First-principles data

DFT (PBEsol) gives tetragonal magnesium indium germanide Mg4In3Ge (#123) an E_f of -0.13 eV/atom.
HSE06 hybrid DFT predicts that Ba2PbS3 (P-3m1) (P3m1 order with 17% unlike pairs) has a total energy minus that of the P-3m1 configuration in which 33% of pairs are unlike of 0.257 meV atom⁻¹.
r2SCAN meta-GGA predicts that cubic intermetallic NbRu2Zn (#225) has a C44 of 113.3 GPa, a ν (Hill average) of 0.328, a polycrystalline longitudinal elastic wave velocity vl of 5.889 km/s, an aggregate shear-wave velocity VS of 2.978 km/s and a θD^el of 407.6 K.
HSE06+D3 predicts that thiourea (CH4N2S) (#62) (8 GPa) has an electron band mass of 1.11 m0.
r2SCAN meta-GGA predicts that tetragonal intermetallic WFe2Ni (#123) (biaxial ε∥ = +0.8%, (001) plane) has a total magnetic moment per atom of 0.51 μB per atom.
vdW-DF2 predicts that rhombohedral magnesium tin sulfide MgSn3S4 (#166) has a volume per atom of 25.4 A^3/atom.
SevenNet-l3i5 (machine-learned potential) predicts that IrPt3 (Pm-3m) has a volume per atom of 15.4 A^3/atom.
HSE06 hybrid DFT gives Ag7Zn3 (C2/m) a volume per atom of 16.8 A^3/atom.
DFT (PBEsol) predicts that tetragonal intermetallic Co2Pd2Mn (#107) has an electronic density of states near the Fermi level (within about 0.2 eV) of 0.995 states/eV per atom, a spin polarization around the Fermi energy of -10.22 % and a largest local spin magnetic moment μ_spin of 3.366 μ_B.
LAK predicts that orthorhombic intermetallic V4AlGa (#65) has a volume per atom of 14.3 A^3/atom.
r2SCAN meta-GGA gives monoclinic intermetallic Mn3Pt7 (#12) (nonmagnetic calculation) an electronic density of states near the Fermi level (within about 0.4 eV) of 1.540 states/eV per atom and an energy relative to the FM-initialized state of 2191 meV per Mn atom.
DFT (PBEsol) predicts that trigonal Al2As2InN (#156) has a volume per atom of 19.9 A^3/atom.
PET-OMAD-S (machine-learned potential) gives cubic copper tin tungsten selenide Cu6SnWSe8 (#216) a polycrystalline longitudinal elastic wave velocity vl of 3.507 km/s, an aggregate shear-wave velocity VS of 1.711 km/s and a θD^el of 204.7 K.
r2SCAN meta-GGA predicts that tetragonal CdS4SiTl2 (#121) (keeping the Tl2CdGeS4 lattice) has an average distance from each atom to its closest neighbor of 2.481 angstrom and an average distance from the Si site to its 4 nearest neighbors of 2.151 angstrom.
DFT (PBEsol) gives hexagonal nickel germanide Ni2Ge (#189) a volume per atom of 11.5 A^3/atom.
DFT-LDA gives hexagonal intermetallic BaAuBi (#194) a computed energy band gap of 0.00 eV.
HSE06 hybrid DFT predicts that tetragonal intermetallic Ti4Ru2NiAl9 (#99) (ε_[001] = +2%, uniaxial) has a volume per atom of 14.8 A^3/atom.
MACE-MPA-0 (machine-learned potential) gives trigonal indium antimonide In2Sb7 (#162) (remark: without LO-TO splitting) a highest optical phonon frequency at Γ of 111 cm-1.
MACE-MPA-0+D3(BJ) (machine-learned potential) predicts that monoclinic scandium gallium aluminum nitride Sc3GaAl4N8 (#8) has an isotropic shear modulus μ (Hill approximation) of 68.35 GPa, an E_Hill of 180.0 GPa, a ν (Hill average) of 0.317, a polycrystalline longitudinal elastic wave velocity vl of 8.284 km/s, an aggregate shear-wave velocity VS of 4.288 km/s and a θD^el of 626.8 K.
rev-vdW-DF2 predicts that rhombohedral hafnium zirconium tin sulfide HfZrSnS6 (#148) has an E_f of -1.26 eV/atom.
DFT (PBEsol) gives trigonal AlAs2In5P4 (#156) (biaxial ε∥ = +2%, (11-20) plane) a total energy per atom referenced to zero strain of 7.841 meV atom⁻¹ and an average in-plane stress (tensile positive) of 2.334 GPa.
vdW-DF2 predicts that tetragonal intermetallic MgMnCu4Zn2 (#123) has a volume per atom of 14.7 A^3/atom.
HSE06 hybrid DFT gives tetragonal yttrium lutetium phosphide Y4LuP5 (#87) (biaxial ε∥ = +1%, (001) plane) an electronic density of states near the Fermi level (within about 0.2 eV) of 0.044 states/eV per atom.
HSE06@PBE gives orthorhombic indium aluminum phosphide In2AlP3 (#44) a computed direct band gap of 2.080 eV.